First-principles data

We ran r2SCAN on HSE06 geometries on a Fe interstitial defect in alpha-aluminum(III) oxide [R-3c, rhombohedral] (charge +3, spin 1/2, about Ci symmetry, nucleus: Al with 6 O at 1.80 to 2.10 Å, 2.85 Å from the atom with the most spin, mean of 2 alike, the lower in isotropic coupling's size of 2 such) (remark: the isotropic part lacks core polarization) and found that its a_iso(²⁷Al) is 2.50 MHz and its b(²⁷Al) = (A∥ − A_iso)/2 is 1.01 MHz.

We ran DD-PBE0 on HSE06 geometries on an Al antisite on the N site in wurtzite aluminium nitride (charge 0, spin 1, about C3v symmetry, nucleus: Al with 4 N at 1.87 to 1.90 Å, 4.88 Å from the atom with the most spin, mean of 6 alike) (remark: the isotropic part lacks core polarization) and found that its a_iso(²⁷Al) is 7.03 MHz and its b(²⁷Al) = (A∥ − A_iso)/2 is 0.80 MHz.